1. non-crystalline Ga-Zn oxide of metal composition Ga:Zn = 1:2, Zn atom (neighbours O at 1.89, 1.90, 2.06, 2.22 and 2.39 Å; nearest metal Ga at 2.75 Å; 2.97 Å from the defect) at interstitial H (charge 0; as H on metal; nearest metals Zn at 1.7 Å, Zn at 1.9 Å, Zn at 2.9 Å, Zn at 3.0 Å and Ga at 3.1 Å): r²SCAN (remark: a learned potential made the glass; the isotropic part lacks core polarization; this form is never the stable one in HSE06) isotropic ⁶⁷Zn hyperfine coupling constant -9.2 MHz, smallest-magnitude principal value of the ⁶⁷Zn hyperfine tensor -8.1 MHz, zinc-67 principal hyperfine parameter A of intermediate magnitude -8.7 MHz, principal value of A(⁶⁷Zn) with the largest magnitude -10.8 MHz
2. non-crystalline Ga-Zn oxide of metal composition Ga:Zn = 1:5, Zn atom (neighbours O at 1.91, 1.98 and 2.05 Å; nearest metal Zn at 2.81 Å; 2.03 Å from the defect) with the most spin in its sphere at an O vacancy holding one H (charge 0; as H on metal; the missing O was bonded to 5 Zn; nearest metals Zn at 2.0 Å, Zn at 2.2 Å, Zn at 2.2 Å, Zn at 2.4 Å and Zn at 2.4 Å): r²SCAN (remark: not checked against measurements; a learned potential made the glass; it may ionize in a larger cell; the isotropic part lacks core polarization; this form is never the stable one in HSE06) isotropic ⁶⁷Zn hyperfine coupling constant 331 MHz, smallest-magnitude principal value of the ⁶⁷Zn hyperfine tensor 319 MHz, zinc-67 principal hyperfine parameter A of intermediate magnitude 323 MHz, principal value of A(⁶⁷Zn) with the largest magnitude 350 MHz
3. underdense amorphous InGaZnO4 of density 5.24 g/cm³, Zn atom (neighbours O at 1.89, 1.90, 1.98 and 2.25 Å; nearest metal Ga at 2.70 Å; 4.62 Å from the defect) at an O vacancy (charge +1; the missing O was bonded to 1 In, 1 Ga and 1 Zn; nearest metals Ga at 1.5 Å, Zn at 2.0 Å, In at 2.4 Å, Zn at 3.0 Å and In at 3.6 Å): HSE06 on r²SCAN geometries (remark: not checked against measurements; a learned potential made the glass; the isotropic part lacks core polarization; this form is never the stable one in HSE06) isotropic ⁶⁷Zn hyperfine coupling constant 20.9 MHz, smallest-magnitude principal value of the ⁶⁷Zn hyperfine tensor 19.9 MHz, zinc-67 principal hyperfine parameter A of intermediate magnitude 20.2 MHz, principal value of A(⁶⁷Zn) with the largest magnitude 22.7 MHz
4. amorphous mixed oxide of indium, gallium and zinc in the atomic proportions 1:1:2, Zn atom (neighbours O at 1.87, 1.88 and 2.06 Å; nearest metal In at 2.81 Å; 2.02 Å from the defect) at an O vacancy (charge +1; the missing O was bonded to 3 In and 1 Zn; nearest metals In at 2.0 Å, Zn at 2.0 Å, In at 2.4 Å, In at 2.8 Å and Zn at 3.7 Å): r²SCAN (remark: not checked against measurements; a learned potential made the glass; the isotropic part lacks core polarization; this form is never the stable one in HSE06) isotropic ⁶⁷Zn hyperfine coupling constant 87.0 MHz, smallest-magnitude principal value of the ⁶⁷Zn hyperfine tensor 78.0 MHz, zinc-67 principal hyperfine parameter A of intermediate magnitude 82.0 MHz, principal value of A(⁶⁷Zn) with the largest magnitude 103 MHz
5. amorphous mixed oxide of indium, gallium and zinc in the atomic proportions 1:3:6, Zn atom (neighbours O at 1.88, 1.92, 2.00 and 2.00 Å; nearest metal Ga at 2.81 Å; 4.59 Å from the defect) at an O vacancy (charge +1; the missing O was bonded to 2 Ga and 1 Zn; nearest metals Ga at 1.6 Å, Ga at 1.8 Å, Zn at 2.5 Å, Ga at 3.4 Å and Zn at 3.5 Å): LAK on r²SCAN geometries (remark: not checked against measurements; a learned potential made the glass; the isotropic part lacks core polarization; this form is never the stable one in HSE06) isotropic ⁶⁷Zn hyperfine coupling constant 5.9 MHz, smallest-magnitude principal value of the ⁶⁷Zn hyperfine tensor 5.0 MHz, zinc-67 principal hyperfine parameter A of intermediate magnitude 5.2 MHz, principal value of A(⁶⁷Zn) with the largest magnitude 7.6 MHz
6. amorphous mixed oxide of indium, gallium and zinc in the atomic proportions 1:1:4, Zn atom (neighbours O at 1.93, 1.97 and 2.03 Å; nearest metal Zn at 2.89 Å; 1.68 Å from the defect) with the most spin in its sphere at an O vacancy (charge +1; the missing O was bonded to 1 In and 3 Zn; nearest metals Zn at 1.7 Å, Zn at 1.9 Å, In at 2.1 Å, Zn at 2.5 Å and Ga at 3.6 Å): LAK on r²SCAN geometries (remark: not checked against measurements; a learned potential made the glass; it may ionize in a larger cell; the isotropic part lacks core polarization; this form is never the stable one in HSE06) isotropic ⁶⁷Zn hyperfine coupling constant 234 MHz, smallest-magnitude principal value of the ⁶⁷Zn hyperfine tensor 223 MHz, zinc-67 principal hyperfine parameter A of intermediate magnitude 228 MHz, principal value of A(⁶⁷Zn) with the largest magnitude 251 MHz
7. amorphous Ga-Zn oxide (Ga:Zn = 1:1), Zn atom (neighbours O at 1.99, 2.00, 2.02, 2.26 and 2.35 Å; nearest metal Ga at 2.87 Å; 4.2 Å from the defect) at an O vacancy (charge +1; the missing O was bonded to 1 Ga and 2 Zn; nearest metals Ga at 1.5 Å, Zn at 2.1 Å, Zn at 2.2 Å, Ga at 2.9 Å and Ga at 3.2 Å): HSE06 on r²SCAN geometries (remark: not checked against measurements; a learned potential made the glass; the isotropic part lacks core polarization; this form is never the stable one in HSE06) isotropic ⁶⁷Zn hyperfine coupling constant 10.1 MHz, smallest-magnitude principal value of the ⁶⁷Zn hyperfine tensor 9.6 MHz, zinc-67 principal hyperfine parameter A of intermediate magnitude 9.9 MHz, principal value of A(⁶⁷Zn) with the largest magnitude 10.9 MHz
8. amorphous mixed oxide of indium, gallium and zinc in the atomic proportions 1:2:1, Zn atom (neighbours O at 1.92, 1.96, 1.97 and 2.10 Å; nearest metal Ga at 2.89 Å; 4.57 Å from the defect) at an O vacancy (charge +1; the missing O was bonded to 1 In and 2 Ga; nearest metals Ga at 1.7 Å, In at 2.7 Å, Ga at 2.9 Å, Ga at 3.0 Å and Zn at 3.1 Å): LAK on r²SCAN geometries (remark: not checked against measurements; a learned potential made the glass; the isotropic part lacks core polarization; this form is never the stable one in HSE06) isotropic ⁶⁷Zn hyperfine coupling constant 9.6 MHz, smallest-magnitude principal value of the ⁶⁷Zn hyperfine tensor 8.7 MHz, zinc-67 principal hyperfine parameter A of intermediate magnitude 9.1 MHz, principal value of A(⁶⁷Zn) with the largest magnitude 11.0 MHz
9. non-crystalline In-Zn oxide of metal composition In:Zn = 1:3, Zn atom (neighbours O at 1.92, 1.97, 1.97 and 2.09 Å; nearest metal Zn at 2.89 Å; 2.38 Å from the defect) at interstitial H (charge 0; as H on metal; nearest metals Zn at 1.8 Å, Zn at 1.8 Å, Zn at 2.4 Å, Zn at 3.0 Å and Zn at 3.1 Å): r²SCAN (remark: a learned potential made the glass; the structure isn't a minimum in HSE06; the isotropic part lacks core polarization; this form is never the stable one in HSE06) isotropic ⁶⁷Zn hyperfine coupling constant -11.3 MHz, smallest-magnitude principal value of the ⁶⁷Zn hyperfine tensor -10.8 MHz, zinc-67 principal hyperfine parameter A of intermediate magnitude -11.0 MHz, principal value of A(⁶⁷Zn) with the largest magnitude -12.0 MHz
10. amorphous mixed oxide of indium, gallium and zinc in the atomic proportions 2:1:3, Zn atom (neighbours O at 1.89, 1.94 and 1.96 Å; nearest metal In at 2.97 Å; 1.82 Å from the defect) at an O vacancy (charge +1; the missing O was bonded to 2 In and 2 Zn; nearest metals In at 1.8 Å, Zn at 1.8 Å, Zn at 2.4 Å, In at 2.4 Å and Zn at 3.7 Å): r²SCAN (remark: not checked against measurements; a learned potential made the glass; it may ionize in a larger cell; the isotropic part lacks core polarization; this form is never the stable one in HSE06) isotropic ⁶⁷Zn hyperfine coupling constant 70.3 MHz, smallest-magnitude principal value of the ⁶⁷Zn hyperfine tensor 61.6 MHz, zinc-67 principal hyperfine parameter A of intermediate magnitude 63.6 MHz, principal value of A(⁶⁷Zn) with the largest magnitude 85.9 MHz